We ran CCSD(T)//ωB97X-D3(BJ) on the dissociative attachment of a free electron to C2F5 (gas phase, products C2F4⁻ and F) (parent molecule: pentafluoroethyl radical) (remark: not checked against measurements) and found that its thermochemical threshold at 0 K is 3.19 eV.
When the gas-phase dissociative electron attachment e⁻ + Rh(EtCp)(cod) → Rh(EtCp)⁻ + cod (cod: 1,5-cyclooctadiene) is calculated with ωB97M-V//ωB97X-D3(BJ) (remark: not checked against measurements), the thermochemical threshold at 0 K is 2.95 eV.
We ran ωB97M-V//ωB97X-D3(BJ) on the gas-phase dissociative ionization e⁻ + BH2(SiMe3) → BH(SiMe3)⁺ + H + 2 e⁻ (remark: not checked against measurements) and found that its thermochemical threshold at 0 K is 11.10 eV.
We ran PBE0-D3(BJ)//ωB97X-D3(BJ) on the gas-phase dissociative electron attachment e⁻ + GaMe(NHMe) → Ga(NHMe) + CH3⁻ (remark: not checked against measurements) and found that its thermochemical threshold at 0 K is 1.25 eV.
When the gas-phase ion-pair dissociation e⁻ + MnCl2 → MnCl⁺ + Cl⁻ + e⁻ is calculated with r2SCAN-D4//ωB97X-D3(BJ) (remark: not checked against measurements), the thermochemical threshold at 0 K is 8.87 eV.
When the gas-phase ion-pair formation e⁻ + Se(SiMe3) → Se⁻ + SiMe3⁺ + e⁻ is calculated with B2GP-PLYP-D3(BJ)//ωB97X-D3(BJ) (remark: not checked against measurements), the thermochemical threshold at 0 K is 7.66 eV.
We ran B2GP-PLYP-D3(BJ)//ωB97X-D3(BJ) on dissociative electron attachment to gas-phase CdBr yielding Br⁻ and Cd (remark: not checked against measurements) and found that its thermochemical threshold at 0 K is -1.79 eV.
When gas-phase PO2⁺ production via e⁻ + PO2(OH) → PO2⁺ + OH + 2e⁻ is calculated with r2SCAN-D4//ωB97X-D3(BJ) (remark: not checked against measurements), the thermochemical threshold at 0 K is 15.21 eV.
When the electron-induced cleavage of a free Sb(OH)2 molecule into neutral Sb(OH), the OH⁺ fragment ion and 2 outgoing electrons is calculated with ωB97M-V//ωB97X-D3(BJ) (remark: not checked against measurements), the thermochemical threshold at 0 K is 16.37 eV.
We ran B2GP-PLYP-D3(BJ)//ωB97X-D3(BJ) on the gas-phase dissociative ionization e⁻ + HfH → Hf + H⁺ + 2 e⁻ (remark: not checked against measurements; an atom's spin-orbit lowering may be too small) and found that its thermochemical threshold at 0 K is 16.23 eV.
When the gas-phase ion-pair formation e⁻ + HfCpF3 → HfCpF2⁺ + F⁻ + e⁻ is calculated with r2SCAN-D4//ωB97X-D3(BJ) (remark: not checked against measurements), the thermochemical threshold at 0 K is 10.26 eV.
We ran B2GP-PLYP-D3(BJ)//ωB97X-D3(BJ) on the electron-induced cleavage of a free SnH2(NH3) molecule into neutral SnH2, the NH3⁺ fragment ion and 2 outgoing electrons (remark: not checked against measurements) and found that its thermochemical threshold at 0 K is 10.86 eV.
We ran B2GP-PLYP-D3(BJ)//ωB97X-D3(BJ) on the gas-phase dissociative ionization e⁻ + Ga(iPr) → Ga⁺ + iPr + 2 e⁻ (remark: not checked against measurements) and found that its thermochemical threshold at 0 K is 8.20 eV.
We ran r2SCAN-D4//ωB97X-D3(BJ) on the gas-phase dissociative ionization e⁻ + PO(OMe)2 → PO(OMe)⁺ + OCH3 + 2 e⁻ (remark: not checked against measurements) and found that its thermochemical threshold at 0 K is 12.12 eV.
We ran PBE0-D3(BJ)//ωB97X-D3(BJ) on the gas-phase dissociative ionization e⁻ + HfPhCl3 → HfPhCl2 + Cl⁺ + 2 e⁻ (remark: not checked against measurements) and found that its thermochemical threshold at 0 K is 18.31 eV.
When the gas-phase dissociative electron attachment e⁻ + MoCp(OH) → MoCp + OH⁻ is calculated with r2SCAN-D4//ωB97X-D3(BJ) (remark: not checked against measurements), the thermochemical threshold at 0 K is 3.61 eV.
We ran PBE0-D3(BJ)//ωB97X-D3(BJ) on the gas-phase dissociative electron attachment e⁻ + SnHF2 → SnF2 + H⁻ (remark: not checked against measurements) and found that its thermochemical threshold at 0 K is 0.24 eV.
When the gas-phase dissociative electron attachment e⁻ + NiH → Ni⁻ + H is calculated with CCSD(T)//ωB97X-D3(BJ) (remark: not checked against measurements), the thermochemical threshold at 0 K is 1.70 eV.
When the gas-phase ion-pair dissociation e⁻ + NbOF2 → NbOF⁺ + F⁻ + e⁻ is calculated with PBE0-D3(BJ)//ωB97X-D3(BJ) (remark: not checked against measurements), the thermochemical threshold at 0 K is 11.04 eV.
When the gas-phase electron-impact dissociative ionization WH6 + e⁻ → H⁺ + WH5 + 2e⁻ is calculated with PBE0-D3(BJ)//ωB97X-D3(BJ) (remark: not checked against measurements), the thermochemical threshold at 0 K is 16.31 eV.
When the gas-phase ion-pair formation e⁻ + SiMe3(dmp) → SiMe3⁻ + dmp⁺ (rearranged) + e⁻ (dmp: 3-dimethylaminopropyl) is calculated with B2GP-PLYP-D3(BJ)//ωB97X-D3(BJ) (remark: not checked against measurements), the thermochemical threshold at 0 K is 7.88 eV.
When the gas-phase dissociative electron attachment e⁻ + InMe(NH2) → InMe + NH2⁻ is calculated with PBE0-D3(BJ)//ωB97X-D3(BJ) (remark: not checked against measurements), the thermochemical threshold at 0 K is 1.08 eV.
When the electron-impact cleavage of gaseous [LiI]2 into the monomer cation LiI⁺, a neutral LiI monomer and 2 outgoing electrons is calculated with B2GP-PLYP-D3(BJ)//ωB97X-D3(BJ) (remark: not checked against measurements), the thermochemical threshold at 0 K is 10.19 eV.
We ran ωB97M-V//ωB97X-D3(BJ) on the gas-phase electron-impact dissociative ionization SiFClBr + e⁻ → Cl⁺ + SiFBr + 2e⁻ (remark: not checked against measurements) and found that its thermochemical threshold at 0 K is 15.62 eV.